DFT results

[rVV10] HgBr2 (Cmc21): highest Gamma-point phonon wavenumber of the calculated cell = 212.7 cm⁻¹
[PBEsol] Na3SeO4F (P-43m): bulk modulus K = 44 GPa
[GLLB-SC] Zn2HgAsI3 (Pm): computed smallest valence-to-conduction band gap at the same k-point = 1.381 eV
[rev-vdW-DF2] SrGe5Te6 (C2/m): volume = 29.5 Å^3/atom
[r²SCAN] MgAs2 (I4122): mh* (harmonic average over directions) = 0.325 m₀, Hill-averaged shear modulus GH = 20.59 GPa, polycrystalline Young's modulus (Hill) = 53.29 GPa, single-crystal elastic constant C11 = 52.66 GPa, single-crystal elastic constant C12 = 39.38 GPa
[MACE-MPA-0 (machine-learned potential)] Ti2TaAl (Fm-3m): enthalpy of formation = -0.20 eV per atom
[r²SCAN] Cs2MgZnAg2Se4 (C222): static k value = 9.5
[r²SCAN+D3(BJ)] W3MoS3Se5 (P3m1), at 4.5 GPa: volume = 18.2 Å^3/atom
[WC] MgAu2O4 (I41/a) (remark: doubtful: it includes the strain energy of another functional's geometry): enthalpy of formation = -0.82 eV per atom
[PBEsol] Hg6Se5Te (P3m1) (remark: without LO-TO splitting): highest phonon wavenumber at q = 0 (without LO–TO splitting) = 174 cm⁻¹
[r²SCAN+rVV10] Ba2SrMn2O8 (R-3m) (remark: doubtful: the cell and its end members may not have kept one structure): mixing enthalpy with respect to R-3m Ba3Mn2O8 and R-3m Sr3Mn2O8 = 14.71 meV atom⁻¹
[r²SCAN] LiNbOsPb (F-43m), on the lattice of LiNbOsSn: static k value = 42.9